Calculated properties

With PBEsol, we obtain for orthorhombic BaClBr (Pnma, no. 62) (remark: without LO-TO splitting) a top zone-centre optical mode of 166 cm-1. Calculations on tetragonal ordered Ba₁.₅Ca₀.₅Mg (P4/mmm, no. 123) with HISS yield a calculated band gap of 0.0 eV.